Pt3B2 in No. 167 was studied in DFT-r2SCAN, where its heat of formation equals -0.25 eV per atom.
Mn4CrMo in No. 216 was studied in DFT-r2SCAN, where its heat of formation equals 0.23 eV per atom.
C12H10Li2N4O10 in No. 11 was studied in r2SCAN+rVV10, where its heat of formation equals -0.71 eV per atom.
RuTiRhSe4 in No. 8 was studied in DFT-r2SCAN, where its heat of formation equals -0.74 eV per atom.
Within r2SCAN+rVV10, C8H4Cu3IN8 in C2/m is found to have a heat of formation of 0.13 eV per atom.
Within DFT-r2SCAN, double perovskite NbLuCa2O6 is found to have a heat of formation of -3.40 eV per atom.
Within r2SCAN+rVV10, FeLa in No. 69 is found to have a heat of formation of 0.23 eV per atom.
Zr2SiSb3 in No. 115 was studied in DFT-r2SCAN, where its heat of formation equals -0.63 eV per atom.
Within DFT-r2SCAN, PuAc3Cs3O8 in No. 166 is found to have a heat of formation of -2.88 eV per atom.
Sc3Ni2Ir in P4/mmm was studied in DFT-r2SCAN, where its heat of formation equals -0.69 eV per atom.
Within r2SCAN+rVV10, LuRbAs2S7 in No. 5 is found to have a heat of formation of -0.81 eV per atom.
Within r2SCAN+rVV10, Zr3In2Te6 in No. 12 is found to have a heat of formation of -0.81 eV per atom.
Within r2SCAN+rVV10, InMgKAs2 in No. 12 is found to have a heat of formation of -0.62 eV per atom.
CdLaRbSe3 in No. 63 was studied in r2SCAN+rVV10, where its heat of formation equals -1.62 eV per atom.
BaCs6I8 in No. 148 was studied in r2SCAN+rVV10, where its heat of formation equals -1.82 eV per atom.
Within DFT-r2SCAN, Ir2Sc3Y2 in No. 12 is found to have a heat of formation of -0.69 eV per atom.
NpLa2LiS6 in No. 14 was studied in DFT-r2SCAN, where its heat of formation equals -2.01 eV per atom.
UAgKTe3 in No. 63 was studied in r2SCAN+rVV10, where its heat of formation equals -0.94 eV per atom.
Pt4Pd4Mo in No. 139 was studied in DFT-r2SCAN, where its heat of formation equals -0.17 eV per atom.
MnNi2Pd6 in C2/m was studied in DFT-r2SCAN, where its heat of formation equals -0.14 eV per atom.
RuZnCa2O6 in No. 12 was studied in DFT-r2SCAN, where its heat of formation equals -2.05 eV per atom.
InPdRhCa in No. 216 was studied in DFT-r2SCAN, where its heat of formation equals -0.58 eV per atom.
Within r2SCAN+rVV10, U2YNa3Te6 in No. 12 is found to have a heat of formation of -1.29 eV per atom.
GaMn2S4 in No. 227 was studied in DFT-r2SCAN, where its heat of formation equals -0.91 eV per atom.
Within r2SCAN+rVV10, CuC2N3 in Cmcm is found to have a heat of formation of 0.32 eV per atom.
Within DFT-r2SCAN, Zr14HfSc in No. 38 is found to have a heat of formation of 0.06 eV per atom.
La3Al3Si in Imm2 was studied in DFT-r2SCAN, where its heat of formation equals -0.57 eV per atom.
IrMgAsO6 in No. 163 was studied in DFT-r2SCAN, where its heat of formation equals -1.50 eV per atom.
HgZr4P6O24 in No. 148 was studied in DFT-r2SCAN, where its heat of formation equals -2.81 eV per atom.
Within DFT-r2SCAN, CsSb4F13 in No. 82 is found to have a heat of formation of -2.59 eV per atom.
IrCs2O2F4 in No. 12 was studied in DFT-r2SCAN, where its heat of formation equals -2.00 eV per atom.
Ga4Y2Sr6O15 in No. 5 was studied in DFT-r2SCAN, where its heat of formation equals -2.90 eV per atom.